First-principles data

Within DFT (PBEsol), a substitutional germanium impurity at the arsenic site in a sheet of AsP (25% Ge-doped) (remark: doubtful) is found to have a net spin moment of the cell of 0.440 μB and a largest spin moment on one atom of 0.092 μB. Within r2SCAN meta-GGA, a neutral vacant phosphorus site (site 1 of 4) in InAl2P3 in R3, rhombohedral (48-atom host supercell) is found to have a net spin moment of the cell of 1 μB and a largest spin moment on one atom of 0.094 μB. A neutral vacant indium site in In2STe2 in Cm, monoclinic (35-atom host supercell) was studied in HSE06 hybrid DFT, where its net spin moment of the cell equals 1 μB and its largest spin moment on one atom equals 0.307 μB. Within PBEsol+U, a substitutional hafnium impurity at the zirconium site in ZrMoO4 in I4_1/amd, tetragonal (1/4 substitution) is found to have a net spin moment of the cell of 8 μB and a largest spin moment on one atom of 1.886 μB. Cr substituting for Si in Al2SiO5 in Pnnm (1 in 4) was studied in mTASK, where its net spin moment of the cell equals 1.997 μB and its largest spin moment on one atom equals 2.130 μB. A neutral vacant gallium site in BiGaO3 in P2_1/c, monoclinic (40-atom host supercell) was studied in DFT (PBEsol), where its net spin moment of the cell equals 1 μB and its largest spin moment on one atom equals 0.173 μB. Within r2SCAN meta-GGA, a neutral vacant zirconium site in Na2MgZrSe4 in P2/m, monoclinic (32-atom host supercell) (remark: doubtful: the moment doesn't fit the electron count, so bands are partly filled on this k-mesh) is found to have a net spin moment of the cell of 2.997 μB and a largest spin moment on one atom of 0.413 μB. A neutral Y vacancy in Na2YScSe4 in P2/m (32-atom cell) was studied in r2SCAN meta-GGA (remark: doubtful: the moment doesn't fit the electron count, so bands are partly filled on this k-mesh), where its net spin moment of the cell equals 2.66 μB and its largest spin moment on one atom equals 0.388 μB. Within DSH, neutral antisite zinc on the tellurium sublattice (site 2 of 4) in HgZn5Te6 in R3, rhombohedral (24-atom host supercell) (remark: doubtful) is found to have a net spin moment of the cell of 2 μB and a largest spin moment on one atom of 0.201 μB. Within r²SCAN+D3(BJ)-ATM, Sb substituting for Te in LaYO2Te in I4mm (1 in 5) is found to have a net spin moment of the cell of 1 μB and a largest spin moment on one atom of 0.325 μB. Within HSE06 hybrid DFT, Ge substituting for Bi in a sheet of SrBiSe2F (1 in 4) (remark: doubtful) is found to have a net spin moment of the cell of 0.500 μB and a largest spin moment on one atom of 0.112 μB. A neutral vacant cadmium site (site 1 of 2) in CdZnS2 in Pmm2, orthorhombic (24-atom host supercell) was studied in PBEsol+D3(BJ) (remark: doubtful: the moment doesn't fit the electron count, so bands are partly filled on this k-mesh), where its net spin moment of the cell equals 1.074 μB and its largest spin moment on one atom equals 0.218 μB.